Simulation summary

We ran r2SCAN on Ag2SiSe3 (Cmc21) and found that its electron band mass is 0.15 m_0.
We ran PBEsol on the LaCu2P2(101) surface (I4/mmm) (thickness t = 11.0 Å) and found that its work function is 4.79 eV.
We ran HISS on ScGaN2 (Cm) and found that its computed electronic band gap is 3.69 eV.
We ran HSE06 on the LaBrI2(001) surface (P21/m) (thickness t = 15.0 Å) and found that its computed electronic band gap is 3.71 eV.
When the YAg2Al(110) surface (Fm-3m) (thickness t = 9.5 Å) is calculated with HISS, the computed electronic band gap is 0.00 eV.
When P substituting for O (next to 2 Pt and 1 Ti) in TiPtO4 (I41md) (1 in 24) is calculated with LDA (remark: doubtful: the moment doesn't fit the electron count, so bands are partly filled on this k-mesh), the total spin moment per cell is 0.777 Bohr magnetons and the largest local magnetic moment (spin contribution) is 0.343 Bohr magnetons.
When the Ti4SnC2Se(11-20) surface (P-6m2) (thickness t = 8.0 Å) is calculated with r2SCAN, the surface energy γ is 2.01 J/m2.
We ran HSE06 on the CaPd4Ga2Al(10-10) surface (R-3m) (thickness t = 3.7 Å) and found that its work function is 3.39 eV.
We ran r2SCAN on copper antimony disulfide (CuSbS2) (P-1) and found that its a-axis length is 4.748 Å, its b is 6.346 Å and its unit-cell edge length c is 12.62 Å.
When Cu replacing Mg (Cu_Mg) (10-fold site) in SrMg5Zn2 (Immm) (sublattice concentration 1/15) is calculated with HSE06, the mean density of states in a window of roughly ±0.4 eV centred on EF is 0.417 states/eV per atom.
We ran vdW-DF3-opt1 on the (001) surface plane of zinc tungstate (ZnWO4) (P21/c) (thickness t = 5.1 Å) (remark: doubtful: it includes the strain energy of another functional's geometry) and found that its surface energy γ is 0.98 J/m2.
We ran rev-vdW-DF2 on Au substituting for Pt (7-fold site) in SrPt3Si2 (P63/mmc) (1 in 18) (remark: doubtful) and found that its mean density of states in a window of roughly ±0.4 eV centred on EF is 0.388 states/eV per atom.